compound; system; functional; remark; ¹¹⁵In NQCC (C_Q) [MHz]
low-density amorphous InGaZnO4 (4.75 g/cm³); In atom (bonded to 5 O at 1.97 to 2.47 Å), quenched sample no. 1, free of defects; r2SCAN with semicore states; "such values missed their lab check, which had only other elements; a learned potential made the glass"; -400